Simulation summary

At the DFT (PBEsol) level, a single Ir adatom at a B-type step on Ir(111) with Ti in every other edge site (remark: the same calculation in r2SCAN+rVV10 missed its lab check on barriers; the adatom is metastable, as it's lower once it enters or rearranges the surface; the added element's arrangement is assumed) shows an energy barrier for adatom hops across the upper terrace of 0.418 eV, an E_a for hopping along the step foot of 0.855 eV, a barrier for adatom descent by rolling over the step edge, from the upper-edge site of 0.683 eV, an ES barrier for descent by hopping, E_saddle(step) − E_saddle(terrace) of -0.245 eV, an E_a for step descent by exchange (initial state at the upper step edge) of 0.071 eV and an ESB for descent by exchange (descent transition state relative to terrace transition state) of -0.857 eV.
At the RPBE level, Cu/Cu(100), single adatom at a close-packed step with alternating Cu and Co edge atoms (remark: the same calculation in r2SCAN+rVV10 missed its lab check on barriers; the added element's arrangement is assumed) shows an energy barrier for adatom hops across the upper terrace of 0.500 eV, an E_a for hopping along the step foot of 0.297 eV, a barrier for adatom descent by rolling over the step edge, from the upper-edge site of 0.655 eV, an ES barrier for descent by hopping, E_saddle(step) − E_saddle(terrace) of 0.120 eV, an E_a for step descent by exchange (initial state at the upper step edge) of 0.487 eV and an ESB for descent by exchange (descent transition state relative to terrace transition state) of -0.047 eV.
According to DFT (PBEsol), a single Cu adatom at a B step (with a triangular microfacet) of Ru(0001) (remark: the same calculation in r2SCAN+rVV10 missed its lab check on barriers) has an energy barrier for adatom hops across the upper terrace of 0.133 eV, an E_a for hopping along the step foot of 0.502 eV, a barrier for adatom descent by rolling over the step edge, from the upper-edge site of 0.589 eV, an ES barrier for descent by hopping, E_saddle(step) − E_saddle(terrace) of 0.531 eV, an E_a for step descent by exchange (initial state at the upper step edge) of 1.196 eV and an ESB for descent by exchange (descent transition state relative to terrace transition state) of 1.139 eV.